Simulation summary

Task: estimate the RPBE//rev-vdW-DF2 result for the reaction Ru(dmbd)(CO)3(g) + H2(g) → Ru(s) + 3 C2H4(g) + 3 CO(g) (dmbd: 2,3-dimethylbutadiene) (remark: this method missed its lab check, putting depositions too far uphill).
Answer: electronic energy change of the reaction, ΔE 3.24 eV, ΔrG at 200 °C, pi = 1 bar for every gas 0.04 eV, ΔrG at 300 °C, pi = 1 bar for every gas -0.59 eV and ΔrG at 400 °C, pi = 1 bar for every gas -1.21 eV